Mn2GaV2Se8 in Imm2 by r²SCAN -> formation energy -0.83 eV/atom
Y3PdSn3Ge2 in P-62m by r²SCAN -> principal component of the electric field gradient at the yttrium site -1.86 ×10²¹ V/m², Y quadrupolar asymmetry parameter η$_{Q}$ 0.63, principal component of the electric field gradient at the palladium site -4.07 ×10²¹ V/m², Pd quadrupolar asymmetry parameter η$_{Q}$ 0.00, magnitude of the Pd quadrupole coupling constant 65.0 MHz, highest-frequency Pd NQR line 19.5 MHz
tetragonal Al$_{4}$HfRu$_{5}$ in P4/mmm by r²SCAN -> elastic shear modulus 107 GPa, Young's modulus of elasticity 275 GPa, negative ratio of transverse to axial strain 0.29, calculated density 9.37 g cm⁻³, inverse volume compressibility 216 GPa, universal anisotropy 0.01
monoclinic CuPt$_{5}$Ti$_{6}$ in C2/m by r²SCAN -> mean Bader charge on titanium atoms 1.36 e, mean Bader charge on platinum atoms -1.52 e, mean Bader charge on copper atoms -0.57 e
ZnIn5 in P-6m2 by r²SCAN -> computed E$_{g}$ 0.00 eV
monoclinic La$_{6}$PtS$_{2}$Se$_{3}$ in C2/m by r2SCAN+rVV10 -> optical reflectivity R at 450 nm 17 %, optical reflectivity R at 550 nm 14 %, optical reflectivity R at 633 nm 37 %, optical reflectivity R at 650 nm 40 %
trigonal O$_{8}$Tc$_{2}$Yb in P$\bar{3}$m1 by r2SCAN+rVV10 -> size of the spin moment per ytterbium atom with spin-orbit interaction included 0.27 μB
Ta4Cr3Fe in Pmmm by r²SCAN -> optical reflectivity R at 450 nm 56 %, optical reflectivity R at 550 nm 55 %, optical reflectivity R at 633 nm 53 %, optical reflectivity R at 650 nm 53 %
tetragonal GaZr$_{2}$ in I4/mcm by r²SCAN -> avg. Im ε$_{inter}$ for λ from 800 to 2500 nm 31
monoclinic CaTb$_{2}$Te$_{4}$ in P2/m by r2SCAN+rVV10 -> effective mass of electrons along the crystallographic b axis 0.23 mₑ, effective mass of electrons in the [101] direction 0.28 mₑ, effective mass of electrons in the [10$\bar{1}$] direction 2.4 mₑ
monoclinic Pt$_{5}$Rh$_{5}$V$_{2}$ in C2/m by r²SCAN -> mean atoms-in-molecules (AIM) basin volume for V 8.9 Å3, mean atoms-in-molecules (AIM) basin volume for Rh 14.1 Å3, mean atoms-in-molecules (AIM) basin volume for Pt 16.3 Å3
orthorhombic Cu$_{2}$Ga$_{3}$Y$_{2}$ in Cmcm by r²SCAN -> formation energy -0.56 eV/atom